According to HSE06, ordered Cd₀.₃₇₅Hg₀.₂₅Zn₀.₃₇₅S (space group #156) (at 3 GPa) has a theoretical smallest direct gap of 1.675 eV.
Experiment gives unstrained CaIn2O4 (Pnma) a band gap of 3.2 eV (powder, approximate, RuO2-loaded photocatalyst). According to r2SCAN, calcium indium oxide (CaIn₂O₄) (space group #63) (ε_biax = +1% in the (100) plane) has a theoretical smallest direct gap of 2.348 eV.
According to DD-RSH-CAM, GaYO₂S (space group #99) (using the YAlO₂S cell parameters) has a theoretical smallest direct gap of 4.573 eV.
At the DD-r²SCANH level, H2SO4 (space group C2/c) (at 6 GPa) shows a theoretical smallest direct gap of 11.94 eV.
At the HSE06 level, CaB₂C₂ (space group #58) shows a theoretical smallest direct gap of 1.036 eV.
At the HSE06 level, SnHf₃Ba₄O₁₂ (space group #123) shows a theoretical smallest direct gap of 4.633 eV.
According to r2SCAN, CaSc2ZrO6 (space group R-3) has a theoretical smallest direct gap of 4.971 eV.
According to HSE06, hafnium(IV) silicate (HfSiO₄) (space group #141) (+1.5% [110]/[001] shear strain) has a theoretical smallest direct gap of 7.119 eV.
According to LDA, HfTiSnO6 (space group P312) has a theoretical smallest direct gap of 2.435 eV.
According to HSE06, Cs₂Ca₂SbBi (space group #99) has a theoretical smallest direct gap of 1.973 eV, a shear modulus (Hill average) of 9.27 GPa, a Young's modulus (Hill average) of 23.52 GPa, an elastic constant C11 of 36.68 GPa, an elastic constant C12 of 4.91 GPa and an elastic constant C13 of 11.11 GPa.
At the BEEF-vdW level, TiS2 (space group I4/m) shows a theoretical smallest direct gap of 0.488 eV.
At the HSE06 level, lead zirconium oxide (PbZrO₃) (space group #167) (remark: doubtful: two programs disagree under PBEsol) shows a theoretical smallest direct gap of 3.797 eV.
At the r²SCAN50 level, WSnK₂O₆ (space group #225) shows a theoretical smallest direct gap of 7.912 eV.
At the HSE06 level, Li₂CsSb (space group #59) shows a theoretical smallest direct gap of 1.532 eV.
At the HISS+SOC level, OsRbCsO₄ (space group #82) shows a theoretical smallest direct gap of 3.396 eV, a shear modulus (Hill average) of 3.45 GPa, a Young's modulus (Hill average) of 9.62 GPa, an elastic constant C11 of 28.26 GPa, an elastic constant C12 of 11.80 GPa and an elastic constant C13 of 10.82 GPa.
According to LDA, NaRbS (space group #129) (under uniaxial strain of -0.5% in the [001] direction) has a theoretical smallest direct gap of 2.472 eV.
At the r²SCAN0 level, ordered In₀.₅Ga₀.₅P₀.₅Sb₀.₅ (space group #25) shows a theoretical smallest direct gap of 1.344 eV.
At the HSEsol+SOC level, BaLa2SnO6 (space group R3) shows a theoretical smallest direct gap of 5.118 eV and a hole mass (harmonic mean over directions) of 1.936 m_e.
At the HSE06 level, bismuth oxyselenide (Bi₂O₂Se) (space group #139) (ε_biax = +2% in the (100) plane) shows a theoretical smallest direct gap of 1.891 eV, an energy relative to the unstrained cell of 6.725 meV/atom and a mean in-plane stress, positive in tension of 2.865 GPa.
According to PBEsol, In₂Si₂S₃O₃ (space group #1) (under uniaxial strain of +1% in the [001] direction) has a theoretical smallest direct gap of 1.790 eV.
At the DD-r²SCANH level, PdMgO₃ (space group #148) shows a theoretical smallest direct gap of 3.312 eV.
According to DD-RSH-CAM, ordered AlTe₀.₅Se₀.₅ (space group #187) has a theoretical smallest direct gap of 2.376 eV.
At the PBE0 level, ordered Mg₀.₂Zn₀.₈Se₀.₈Te₀.₂ (space group #44) (using the CdZn₄Se₄Te cell parameters) shows a theoretical smallest direct gap of 2.728 eV.
At the sX-LDA level, PdRb₂H₂ (space group #139) shows a theoretical smallest direct gap of 1.879 eV and a hole mass (harmonic mean over directions) of 2.803 m_e.
At the HSE06 level, indium orthoarsenate (InAsO₄) (space group #88) shows a theoretical smallest direct gap of 3.529 eV.
According to HSE06, Sc3GaN4 (space group I4/mmm) (at 7.5 GPa) has a theoretical smallest direct gap of 1.580 eV.
At the TM level, AlCd₂AgTe₄ (space group #121) shows a theoretical smallest direct gap of 1.227 eV.
According to r²SCAN0, HgAg₂GeS₃Te (space group #8) (+3% (001) biaxial strain, out-of-plane dimension fixed) (remark: doubtful) has a theoretical smallest direct gap of 1.704 eV.
According to HSEsol, B4P3Sb (space group Amm2) has a theoretical smallest direct gap of 1.169 eV.
When LiZnAs (F-43m) at ambient pressure is measured, the band gap is 1.5 eV (direct). At the GLLB-SC level, Nowotny–Juza lithium zinc arsenide (at 4.5 GPa) shows a theoretical smallest direct gap of 1.649 eV.
At the DD-RSH-CAM level, Zn₂HgTe₃ (space group #20) shows a theoretical smallest direct gap of 1.524 eV.
At the DSH level, C₆Br₄O₆Ru₂ (space group #12) (at 2 GPa) shows a theoretical smallest direct gap of 4.997 eV.